DD-RSH-CAM run on wurtzite aluminum nitride finished: offset of the lowest direct gap above the band gap calculated with DD-RSH-CAM = 0.00 eV
DD-RSH-CAM run on C2H4B7N7 (space group Pm) finished: offset of the lowest direct gap above the band gap calculated with DD-RSH-CAM = 0.29 eV
DD-RSH-CAM with spin-orbit coupling run on TiHfZn₂N₄ (space group Pc) finished: offset of the lowest direct gap above the band gap calculated with DD-RSH-CAM = 0.58 eV
DD-RSH-CAM with spin-orbit coupling run on Ag2In4Se7 (space group C2) finished: offset of the lowest direct gap above the band gap calculated with DD-RSH-CAM = 0.00 eV